DFT results

formula  symmetry  system  method  remark  calculated widest band gap in the vicinity of the Fermi level [eV]  calculated HOMO-LUMO gap [eV]  total magnetic moment per cell [μB]
NaMgSb  P4/nmm  Cd$_{\mathrm{Na}}$ defect, 6.25% Cd  revPBE0  doubtful  0.640  0.640  1